Simulation summary

[r²SCAN] BaIrSnGe (space group P4/nmm), Mössbauer signal from 193Ir nuclei: Ir Mössbauer isomer shift with respect to iridium metal = -0.45 mm/s
[r²SCAN] La5CoIrAu2 (space group Cmc2_1), Mössbauer signal from 193Ir nuclei: Ir Mössbauer isomer shift with respect to iridium metal = 3.40 mm/s
[r²SCAN] Cr6Rh5Ir (space group Immm), 193Ir Mössbauer spectrum: Ir Mössbauer isomer shift with respect to iridium metal = 1.30 mm/s
[r²SCAN] ScTiNiIr (space group F-43m), Mössbauer signal from 193Ir nuclei: Ir Mössbauer isomer shift with respect to iridium metal = 2.32 mm/s
[r²SCAN] La6CoIrSn2 (space group C2/m), 193Ir Mössbauer spectrum: Ir Mössbauer isomer shift with respect to iridium metal = 3.84 mm/s
[r²SCAN] Ca2RhIrO6 (space group C2/m), 193Ir Mössbauer spectrum: Ir Mössbauer isomer shift with respect to iridium metal = -0.44 mm/s
[r²SCAN] Mg2IrSi2 (space group C2/m), Mössbauer signal from 193Ir nuclei: Ir Mössbauer isomer shift with respect to iridium metal = 0.49 mm/s
[r²SCAN] HfTaMn2Ir2Al2 (space group P-4m2), Mössbauer signal from 193Ir nuclei: Ir Mössbauer isomer shift with respect to iridium metal = 0.97 mm/s
[r²SCAN] IrZn2 (space group Cmcm), Mössbauer signal from 193Ir nuclei: Ir Mössbauer isomer shift with respect to iridium metal = -0.81 mm/s
[r²SCAN] FeIrAs4 (space group P2/m), Mössbauer signal from 193Ir nuclei: Ir Mössbauer isomer shift with respect to iridium metal = -0.38 mm/s
[r²SCAN] NaCaIrH6 (space group F-43m), 193Ir Mössbauer spectrum: Ir Mössbauer isomer shift with respect to iridium metal = 0.50 mm/s, quadrupole splitting (QS) at the Ir site = 0.00 mm/s
[r²SCAN] YIrIn4 (space group Cmcm), Mössbauer signal from 193Ir nuclei: Ir Mössbauer isomer shift with respect to iridium metal = -0.04 mm/s
[r²SCAN] MgIrSn (space group Pnma), Mössbauer signal from 193Ir nuclei: Ir Mössbauer isomer shift with respect to iridium metal = -0.40 mm/s
[r²SCAN] ScIrGe (space group P-62m), 193Ir Mössbauer spectrum: Ir Mössbauer isomer shift with respect to iridium metal = -0.15 mm/s
[r²SCAN] Rh5IrB4 (space group C2/m), Mössbauer signal from 193Ir nuclei: Ir Mössbauer isomer shift with respect to iridium metal = -0.65 mm/s
[r²SCAN] Ta4Ir (space group I4/m), Mössbauer signal from 193Ir nuclei: Ir Mössbauer isomer shift with respect to iridium metal = 1.30 mm/s
[r²SCAN] TiCoIrPt (space group Pmmm), 193Ir Mössbauer spectrum: Ir Mössbauer isomer shift with respect to iridium metal = 0.76 mm/s
[r²SCAN] Li2Nb2OsIrGa2 (space group P-4m2), Mössbauer signal from 193Ir nuclei: Ir Mössbauer isomer shift with respect to iridium metal = 1.16 mm/s
[r²SCAN] ScIr4Sn6 (space group I-42m), Mössbauer signal from 193Ir nuclei: Ir Mössbauer isomer shift with respect to iridium metal = -0.68 mm/s
[r²SCAN] Fe4CoIr (space group C2/m), Mössbauer signal from 193Ir nuclei: Ir Mössbauer isomer shift with respect to iridium metal = 0.61 mm/s
[r²SCAN] V2Rh5Ir (space group Amm2), 193Ir Mössbauer spectrum: Ir Mössbauer isomer shift with respect to iridium metal = 1.19 mm/s
[r²SCAN] Mg4IrCu2 (space group R-3m), Mössbauer signal from 193Ir nuclei: Ir Mössbauer isomer shift with respect to iridium metal = 0.27 mm/s
[r²SCAN] La6Ru2IrAu (space group R3), Mössbauer signal from 193Ir nuclei: Ir Mössbauer isomer shift with respect to iridium metal = 3.65 mm/s
[r²SCAN] MnIr2Zn (space group Fm-3m), Mössbauer signal from 193Ir nuclei: Ir Mössbauer isomer shift with respect to iridium metal = -0.39 mm/s
[r²SCAN] ScZrIrCu (space group F-43m), Mössbauer signal from 193Ir nuclei: Ir Mössbauer isomer shift with respect to iridium metal = 2.19 mm/s, quadrupole splitting (QS) at the Ir site = 0.00 mm/s
[r²SCAN] Zr6IrPt (space group I4/mmm), Mössbauer signal from 193Ir nuclei: Ir Mössbauer isomer shift with respect to iridium metal = 1.91 mm/s
[r²SCAN] WIrB4 (space group P-6m2), Mössbauer signal from 193Ir nuclei: Ir Mössbauer isomer shift with respect to iridium metal = -0.60 mm/s
[r²SCAN] AuSnIrS3 (space group Cmcm), Mössbauer signal from 193Ir nuclei: Ir Mössbauer isomer shift with respect to iridium metal = -0.76 mm/s
[r²SCAN] V5Ru2Ir (space group I4/mmm), Mössbauer signal from 193Ir nuclei: Ir Mössbauer isomer shift with respect to iridium metal = 2.06 mm/s
[r²SCAN] BaIrPd2In4 (space group R-3m), 193Ir Mössbauer spectrum: Ir Mössbauer isomer shift with respect to iridium metal = -1.11 mm/s
[r²SCAN] Sr2Mg6RhIr (space group Fm-3m), Mössbauer signal from 193Ir nuclei: Ir Mössbauer isomer shift with respect to iridium metal = 1.01 mm/s, quadrupole splitting (QS) at the Ir site = 0.00 mm/s
[r²SCAN] Ti3Nb3Ir2 (space group R32), Mössbauer signal from 193Ir nuclei: Ir Mössbauer isomer shift with respect to iridium metal = 1.90 mm/s